At the r2SCAN meta-GGA level, Ba1 Cu2 Ge2 (No. 139) shows an average QTAIM charge of Ba of 1.23 e, an average QTAIM charge of Cu of -0.12 e and an average QTAIM charge of Ge of -0.50 e. At the r2SCAN meta-GGA level, Au5 In1 La1 (No. 129) shows an average QTAIM charge of La of 1.73 e, an average QTAIM charge of Au of -0.52 e and an average QTAIM charge of In of 0.87 e. According to r2SCAN+rVV10, Ba4 Hg1 I5 (No. 71) has an average QTAIM charge of Ba of 1.40 e, an average QTAIM charge of Hg of -1.63 e and an average QTAIM charge of I of -0.79 e. At the r2SCAN meta-GGA level, PdGeF6 (R-3) shows an average QTAIM charge of Pd of 1.43 e, an average QTAIM charge of Ge of 2.81 e and an average QTAIM charge of F of -0.71 e. At the r2SCAN meta-GGA level, Cu11 Ga3 (No. 38) shows an average QTAIM charge of Cu of -0.07 e and an average QTAIM charge of Ga of 0.24 e. At the r2SCAN+rVV10 level, K2SrThSe4 (P2/m) shows an average QTAIM charge of K of 0.80 e, an average QTAIM charge of Sr of 1.50 e, an average QTAIM charge of Th of 2.26 e and an average QTAIM charge of Se of -1.34 e. According to r2SCAN meta-GGA, Li3 Sn2 (No. 11) has an average QTAIM charge of Li of 0.86 e and an average QTAIM charge of Sn of -1.29 e. According to r2SCAN meta-GGA, PtAg2Au9 (P4/mmm) has an average QTAIM charge of Pt of -0.11 e, an average QTAIM charge of Ag of 0.30 e and an average QTAIM charge of Au of -0.06 e. At the r2SCAN meta-GGA level, Mn1 Nb2 Rh9 (No. 123) shows an average QTAIM charge of Nb of 1.51 e, an average QTAIM charge of Mn of 0.90 e and an average QTAIM charge of Rh of -0.43 e. At the r2SCAN+rVV10 level, Cl4 K6 Te1 (No. 63) shows an average QTAIM charge of K of 0.82 e, an average QTAIM charge of Te of -1.51 e and an average QTAIM charge of Cl of -0.86 e. According to r2SCAN meta-GGA, Ca2MgPt2Ga3 (Cm) has an average QTAIM charge of Ca of 1.38 e, an average QTAIM charge of Mg of 1.43 e, an average QTAIM charge of Pt of -1.95 e and an average QTAIM charge of Ga of -0.10 e. According to r2SCAN meta-GGA, monoclinic Y₂WO₆ has an average QTAIM charge of Y of 2.28 e, an average QTAIM charge of W of 3.12 e and an average QTAIM charge of O of -1.28 e. At the r2SCAN+rVV10 level, Ag3 Cl6 Y1 (No. 148) shows an average QTAIM charge of Ag of 0.63 e, an average QTAIM charge of Y of 2.17 e and an average QTAIM charge of Cl of -0.68 e. At the r2SCAN meta-GGA level, Cu2 Ga1 Sr1 (No. 194) shows an average QTAIM charge of Sr of 1.35 e, an average QTAIM charge of Cu of -0.51 e and an average QTAIM charge of Ga of -0.33 e. According to r2SCAN meta-GGA, Yb2O2(SO4) (C2/c) has an average QTAIM charge of Yb of 2.20 e, an average QTAIM charge of S of 4.11 e and an average QTAIM charge of O of -1.42 e. At the r2SCAN+rVV10 level, Y4SbTe2S (P2/m) shows an average QTAIM charge of Y of 1.67 e, an average QTAIM charge of Sb of -1.91 e, an average QTAIM charge of Te of -1.48 e and an average QTAIM charge of S of -1.82 e. According to r2SCAN meta-GGA, Sb2 Si1 Ti6 (No. 189) has an average QTAIM charge of Ti of 1.03 e, an average QTAIM charge of Si of -2.45 e and an average QTAIM charge of Sb of -1.87 e. According to r2SCAN+rVV10, C₁₂H₂₅Cl₃CuN₄ (No. 146) has an average QTAIM charge of N of -1.05 e, an average QTAIM charge of H of 0.08 e, an average QTAIM charge of Cu of 1.02 e, an average QTAIM charge of C of 0.27 e and an average QTAIM charge of Cl of -0.71 e. According to r2SCAN+rVV10, Ca1 Sb1 Te2 (No. 123) has an average QTAIM charge of Ca of 1.48 e, an average QTAIM charge of Sb of 0.27 e and an average QTAIM charge of Te of -0.87 e. At the r2SCAN+rVV10 level, C2H8Cl2N4O2Zn (P-1) shows an average QTAIM charge of Zn of 1.26 e, an average QTAIM charge of C of 2.04 e, an average QTAIM charge of O of -1.28 e, an average QTAIM charge of N of -1.31 e, an average QTAIM charge of H of 0.48 e and an average QTAIM charge of Cl of -0.68 e. According to r2SCAN meta-GGA, Ca3 S8 Y5 (No. 166) has an average QTAIM charge of Ca of 1.43 e, an average QTAIM charge of Y of 1.78 e and an average QTAIM charge of S of -1.65 e. At the r2SCAN meta-GGA level, LiAg(BF4)2 (P-3m1) shows an average QTAIM charge of Li of 0.93 e, an average QTAIM charge of Ag of 0.85 e, an average QTAIM charge of B of 2.52 e and an average QTAIM charge of F of -0.85 e. According to r2SCAN meta-GGA, β1-NiZn has an average QTAIM charge of Ni of -0.23 e and an average QTAIM charge of Zn of 0.23 e. At the r2SCAN meta-GGA level, In1 Ti8 (No. 139) shows an average QTAIM charge of Ti of 0.22 e and an average QTAIM charge of In of -1.59 e.